alpha-quartz SiO2 (P3221), P on Si's site next to interstitial H, charge +1, spin 1/2, about C1 symmetry, nucleus: O with 1 P at 1.55 Å and 1 Si at 1.68 Å, 1.55 Å from the atom with the most spin | HSE06 (remark: this charge is never the stable one) | isotropic ¹⁷O hyperfine coupling a: -23.7 MHz | axial ¹⁷O hyperfine coupling b (A∥ = a + 2b): -20.1 MHz | quadrupole coupling eQVzz/h of ¹⁷O: -6.54 MHz | field-gradient asymmetry η: 0.45 | net spin on the atom (in its Voronoi cell): 0.105 electrons | net s spin on the atom (in its PAW sphere): 0.003 electrons